PBEsol on r²SCAN geometries run on Ta-site P in amorphous Ir45Ta55, mean across local environments, one per site (remark: not checked against measurements; a learned potential made the glass; some hops end in hardly any well; only 2 sites gave a value; sites were chosen for an easy hop of the host's atom) finished: hopping barrier to a neighbouring vacant Ta site = 0.64 eV
PBEsol on r²SCAN geometries run on Ta-site Li in amorphous Ta50N32O18, mean across local environments, one per site (remark: not checked against measurements; a learned potential made the glass; other atoms move most in some hops; sites were chosen for an easy hop of the host's atom) finished: hopping barrier to a neighbouring vacant Ta site = 0.26 eV